DFT results

## Ga2IrO6 (P312)
r2SCAN results
formation energy: -1.36 eV/atom